Calculated properties

When Sc₃AsTe₂ in C2/m, No. 12 is calculated with DFT (PBEsol), the B0 is 75 GPa. When SnSiO₃ in P2/c, No. 13 is calculated with r²SCAN+rVV10, the density is 4.46 g cm⁻³, the energy above the convex hull of competing phases is 39 meV per atom and the energy of cohesion is 5.75 eV/atom.